* Ni7Hf3 (space group P-1, #2), r²SCAN geometry, a < b < c setting: LAK mean Fermi velocity vF 2.22 ×10⁵ m/s
* CaCu5-type Cu5La, r2SCAN-relaxed structure: r²SCAN + spin-orbit coupling mean Fermi velocity vF 5.29 ×10⁵ m/s
* SnBa (space group Cmcm, #63), r2SCAN-relaxed structure, c < a < b: PBEsol mean Fermi velocity vF 4.37 ×10⁵ m/s
* Cu2La (space group P6/mmm, #191), r2SCAN-relaxed structure: LAK mean Fermi velocity vF 6.39 ×10⁵ m/s